Computed values

VNiSi (space group C2/m) | DFT-LDA (remark: doubtful: it includes the strain energy of another functional's geometry) | formation energy -0.49 eV/atom
Mg2AuNi (space group P4/mmm) | DFT-LDA | formation energy -0.37 eV/atom
Ca2PdCuN2 (space group Pmmm) | MS1 (remark: doubtful: it includes the strain energy of another functional's geometry) | formation energy -0.51 eV/atom
NbPt6Sn (space group P4/mmm) | r2SCAN meta-GGA | formation energy -0.52 eV/atom
NbWGe2Si2 (space group C2/m) | DFT (PBEsol) | formation energy -0.34 eV/atom
KBiSTe (space group R3m) | HSE06 hybrid DFT | formation energy -0.74 eV/atom
luzonite-type InGa3P4 (space group P-43m) | WC | formation energy -0.33 eV/atom
Y2In2AlN5 (space group R-3m) | r2SCAN+rVV10 | formation energy -1.00 eV/atom
Ti3Os (space group Immm) | DFT (PBEsol) | formation energy -0.41 eV/atom
ordered Zn0.5Cd0.5Te (space group Pmc21) | r2SCAN meta-GGA | formation energy -0.55 eV/atom
ordered Ta0.5Nb0.5S (space group P-31m) | r2SCAN meta-GGA | formation energy -0.96 eV/atom
In3AlN3As (space group Cm) | PET-OMat-S (machine-learned potential) | formation energy -0.17 eV/atom